First-principles data

crystal & theory & remark & result \\
\hline
a single Ti adatom on Ru(0001) & transition-state theory on r2SCAN+rVV10 & this method missed its lab check on barriers; the program warned about an electronic state & jump rate per path along the easiest diffusion direction at 25 °C 730000 s⁻¹; jump rate per path along the easiest diffusion direction at 100 °C 1.6e+07 s⁻¹; jump rate per path along the easiest diffusion direction at 250 °C 5.5e+08 s⁻¹; jump rate per path along the easiest diffusion direction at 400 °C 3.9e+09 s⁻¹ \\
lone Cu ad-atom directly on GaN(10$\bar{1}$0), with no layer in between & transition-state theory on PBEsol with r2SCAN+rVV10's prefactor & the same calculation in r2SCAN+rVV10 missed its lab check on barriers & jump rate per path along the easiest diffusion direction at 25 °C 330 s⁻¹; jump rate per path along the easiest diffusion direction at 100 °C 38000 s⁻¹; jump rate per path along the easiest diffusion direction at 250 °C 8.4e+06 s⁻¹; jump rate per path along the easiest diffusion direction at 400 °C 1.7e+08 s⁻¹ \\
single Ru adatom on Zn-substituted Cu(111) (Zn in 1/4 of the top layer) & transition-state theory on r2SCAN+rVV10 & not checked against measurements; the added element's arrangement is assumed & jump rate per path along the easiest diffusion direction at 25 °C 1.2e+09 s⁻¹; jump rate per path along the easiest diffusion direction at 100 °C 5.2e+09 s⁻¹; jump rate per path along the easiest diffusion direction at 250 °C 2.8e+10 s⁻¹; jump rate per path along the easiest diffusion direction at 400 °C 7.2e+10 s⁻¹ \\
a single Mo adatom on Ta(110) with Mo in a quarter of its top layer & transition-state theory on PBEsol with r2SCAN+rVV10's prefactor & not checked against measurements; the added element's arrangement is assumed & jump rate per path along the easiest diffusion direction at 25 °C 3.3e-07 s⁻¹; jump rate per path along the easiest diffusion direction at 100 °C 0.0021 s⁻¹; jump rate per path along the easiest diffusion direction at 250 °C 48 s⁻¹; jump rate per path along the easiest diffusion direction at 400 °C 12000 s⁻¹ \\
one adsorbed Cr atom on an Mo(110) substrate & transition-state theory on PBEsol with r2SCAN+rVV10's prefactor & the same calculation in r2SCAN+rVV10 missed its lab check on barriers; functionals disagree on its spin & jump rate per path along the easiest diffusion direction at 25 °C 570000 s⁻¹; jump rate per path along the easiest diffusion direction at 100 °C 1.2e+07 s⁻¹; jump rate per path along the easiest diffusion direction at 250 °C 4e+08 s⁻¹; jump rate per path along the easiest diffusion direction at 400 °C 2.8e+09 s⁻¹ \\
isolated Ru atom on Rh(111) precovered with 1/4 monolayer of I & transition-state theory on r2SCAN+rVV10 & not checked against measurements; the adatom is metastable, as it's lower once it enters or rearranges the surface; functionals disagree on its spin; the slab's magnetism may be an artefact; the added element's arrangement is assumed; the prefactor is assumed, and may be tenfold off & jump rate per path along the easiest diffusion direction at 25 °C 2.9e+07 s⁻¹; jump rate per path along the easiest diffusion direction at 100 °C 4.3e+08 s⁻¹; jump rate per path along the easiest diffusion direction at 250 °C 1e+10 s⁻¹; jump rate per path along the easiest diffusion direction at 400 °C 6.1e+10 s⁻¹ \\
a single Cu adatom on one layer of pseudomorphic Cu on W(110) & transition-state theory on PBEsol with r2SCAN+rVV10's prefactor & not checked against measurements; the added element's arrangement is assumed & jump rate per path along the easiest diffusion direction at 25 °C 3.2e+07 s⁻¹; jump rate per path along the easiest diffusion direction at 100 °C 3e+08 s⁻¹; jump rate per path along the easiest diffusion direction at 250 °C 3.8e+09 s⁻¹; jump rate per path along the easiest diffusion direction at 400 °C 1.6e+10 s⁻¹ \\
a single Co adatom on Co(0001) under 3% of biaxial tension & transition-state theory on RPBE & not checked against measurements & jump rate per path along the easiest diffusion direction at 25 °C 1.3e+10 s⁻¹; jump rate per path along the easiest diffusion direction at 100 °C 3.7e+10 s⁻¹; jump rate per path along the easiest diffusion direction at 250 °C 1.3e+11 s⁻¹ \\